Calculated properties

With HSE06 hybrid DFT, we obtain for an O vacancy with added S near the interface of orthorhombic Hf0.5Zr0.5O2(100) on amorphous SiO2 (0.7 Å into the orthorhombic Hf0.5Zr0.5O2 from interface 1) (remark: one site in one model; this method missed its lab check) a (+2/0) charge transition level above the VBM of orthorhombic Hf0.5Zr0.5O2 of 2.54 eV.